Computed values

compound  space group  method  result
triclinic NiZr4  P-1  DFT (r2SCAN)  absorption of a small sphere in water (400 to 700 nm) 13 μm²/μm³; absorption of a small sphere in water (700 to 1350 nm) 3.9 μm²/μm³
tetragonal Ni12Mn3Cr  P4/mmm  DFT (r2SCAN)  formation energy -0.14 eV/atom
tetragonal PtRhRu  I4mm  DFT (r2SCAN)  states at Fermi level with spin-orbit coupling 0.88 per eV per atom; cohesive energy with spin-orbit coupling 5.53 eV/atom
trigonal indium(I) selenide (In2Se)  P-3m1  r2SCAN+rVV10  interband ε2 (3 eV) 15; interband ε2 (5 eV) 4.4
tetragonal Sn4In4Sr  P42/nmc  DFT (r2SCAN)  resistivity times mean free path along worst axis 69.1 ×10⁻¹⁶ Ω m²
orthorhombic NiWSi  Pnma  DFT (r2SCAN)  volume 12.5 Å³/atom
tetragonal GaNi4La2Si3  P-4m2  DFT (r2SCAN)  elastic constant (C11) 208 GPa; elastic constant (C12) 63.0 GPa; elastic constant (C13) 106 GPa; elastic constant (C33) 168 GPa; elastic constant (C44) 72.3 GPa; elastic constant (C66) 32.5 GPa
NZP-type calcium titanium phosphate  -  GW (G0W0@r2SCAN)  theoretical least direct gap 5.49 eV; quasiparticle weight at valence top 0.75; quasiparticle weight at conduction bottom 0.72
hexagonal CaSrAs2  P-62m  r2SCAN+rVV10  gap slope with pressure 4.7 meV/GPa; theoretical gap slope with log volume -0.23 eV; theoretical least direct gap slope with log volume 0.09 eV; hydrostatic bulk modulus 48.2 GPa
monoclinic VCr2Tl2Se6  C2/m  DFT (r2SCAN)  electrons per atom (filled shells, Tl 6s) 1.8; band centre from the Fermi level (filled shells, Tl 6s) -5.05 eV; electrons per atom (filled shells, Tl 6p) 1.0; electrons per atom (filled shells, Cr 3d) 4.7; band centre from the Fermi level (filled shells, Cr 3d) -2.15 eV; electrons per atom (filled shells, V 3d) 3.6
orthorhombic InMnBa2Te5  Cmc21  r2SCAN+rVV10  quadrupole coupling size (In) 163 MHz; highest NQR line (In) 26.8 MHz
monoclinic PuAg2Cl6  P21/c  r2SCAN+rVV10  effective density of valence states at 300 K 3.3e+20 per cm³; distance to the next valence band of its spin 0.00 eV; distance to the valence top of the other spin 0.04 eV
orthorhombic ZrAlBa2S5  Cmc21  r2SCAN+rVV10  spin polarisation of current 9 %
ZnMo2O7  P21  DFT (r2SCAN)  electron mass (at 2° from the normal to the ab plane) 2.4 m_e; electron mass (at 2° from a) 6.9 m_e; electron mass (along b) 16 m_e
CaHAt2  P-1  r2SCAN + spin-orbit coupling  r2SCAN gap with the coupling 2.97 eV
tetragonal InVNb2  P4/mmm  DFT (r2SCAN)  quadrupole coupling size (V) 5.82 MHz; highest NQR line (V) 1.25 MHz; field gradient Vzz (In) -3.11 ×10²¹ V/m²; field gradient's asymmetry (In) 0.00; quadrupole coupling size (In) 58.0 MHz; highest NQR line (In) 9.67 MHz
orthorhombic CrWP2  Pmc21  DFT (r2SCAN)  states at Fermi level with spin-orbit coupling 0.49 per eV per atom; cohesive energy with spin-orbit coupling 4.89 eV/atom
cubic AlWVTi  F-43m  DFT (r2SCAN)  colour CIELAB (L*) 77; colour CIELAB (a*) 0.00; colour CIELAB (b*) 1; colour CIELAB (C*) 1
monoclinic GeVO2  C2/m  r2SCAN+U  log moment slope with log volume 0.30; hydrostatic bulk modulus 128 GPa
monoclinic palladium(II) sulfate (PdSO4)  Cc  r2SCAN+rVV10 shifted to the HSE06 gap  onset of direct absorption at 1 per μm 3.16 eV; theoretical onset above band gap 0.12 eV; onset of direct absorption at 10 per μm 3.68 eV; direct absorption at 589 nm 0.00 per μm; efficiency of an ideal solar cell 0.5 μm thick by direct absorption 2.8 %
Mn2Ni4Zn3  P-3m1  DFT (r2SCAN)  field gradient Vzz (Mn) 1.52 ×10²¹ V/m²; field gradient's asymmetry (Mn) 0.00; quadrupole coupling size (Mn) 12.2 MHz; highest NQR line (Mn) 3.65 MHz
tetragonal Pt14TiMg  P4/mmm  DFT (r2SCAN)  nearest neighbours (Pt–Pt) 2.74 Å; nearest neighbours (Ti–Pt) 2.74 Å; nearest neighbours (Mg–Pt) 2.76 Å
orthorhombic Rh2LaSi  Cmcm  DFT (r2SCAN)  nearest neighbours (Rh–Si) 2.37 Å; nearest neighbours (La–Rh) 3.02 Å
orthorhombic C5H10ClNO  P212121  r2SCAN+rVV10  electrons per atom (filled shells, C 2p) 2.8; band centre from the valence band top (filled shells, C 2p) -4.61 eV; electrons per atom (filled shells, H 1s) 0.6; band centre from the valence band top (filled shells, H 1s) -4.66 eV; electrons per atom (filled shells, O 2p) 4.6; band centre from the valence band top (filled shells, O 2p) -4.92 eV